ensemble Monte Carlo (on r²SCAN's valleys corrected by HSE06) run on tetragonal GaHg2AgS4 (I-42m), bands: hse06, direction: fastest, kelvin: 300, field: 100, length: 50 finished: electron ⟨v⟩ over the first 50 nm travelled at F = 100 kV/cm = 3.21 10⁷ cm/s, Monte Carlo electron mobility along the field = 660 cm² V⁻¹ s⁻¹
ensemble Monte Carlo (on r²SCAN's valleys corrected by HSE06) run on ZnSbO2Cl (P21/m), bands: hse06, direction: fastest, kelvin: 300, field: 100, length: 50 finished: electron ⟨v⟩ over the first 50 nm travelled at F = 100 kV/cm = 0.38 10⁷ cm/s, Monte Carlo electron mobility along the field = 45 cm² V⁻¹ s⁻¹